an intermediate of the gas-phase ligand exchange Cu(acac)2 + Al(C2H5)3 → Cu(C2H5)(acac) + Al(C2H5)2(acac), doublet, with both the old and the new bonds; acac: acetylacetonate | ωB97X-D3(BJ) | Cu–O distance (bond broken in the reaction) 2.00 angstrom | Mayer bond order for the copper–oxygen bond that undergoes cleavage in the reaction 0.60 | Al–C distance (bond broken in the reaction) 2.13 angstrom | Mayer bond order for the aluminum–carbon bond that undergoes cleavage in the reaction 0.56 | r(Cu–C) for the bond made in the reaction 2.15 angstrom | Cu-C MBO (bond formed on reaction) 0.57
InP (F-43m) with Sb on 3.12% of the P sites (6.1×10²⁰ cm⁻³), periodic array of neutral dopants, at the undoped r2SCAN+rVV10 lattice, no spin-orbit coupling | TASK on r²SCAN geometries (remark: not checked against measurements) | number of delocalized host-band carriers per dopant atom 0.00
theta-Al2O3, V_Al center, Al site with O coordination number 4 and average bond distance 1.77 Å, supercell moment 1 μB for charge -2, 0 μB for charge -3 | HISS (remark: an unsure charge correction; such values missed their lab check) | luminescence band width at 0 K for capture of an electron by the defect with charge -2 0.80 eV | emission linewidth at 0 K for hole capture by the -3 charge state 0.80 eV
SiO2 on Si3N4, N atom (bonded to 3 Si at 1.71 to 2.06 Å; 3.2 Å from the defect's centre; 3.2 Å into the amorphous Si3N4 from the interface) at an O vacancy (charge -1; spin moment 1 μB; 0.3 Å into the amorphous Si3N4 from the interface) in a stack | PBEsol ΔSCF on HSE06 geometries (remark: atoms' shifts narrowly missed their lab check; one small model of the interface; the mean of any spin-split line; the carrier is trapped on other atoms nearby) | N 1s binding energy shift with respect to the same atom without the defect -1.40 eV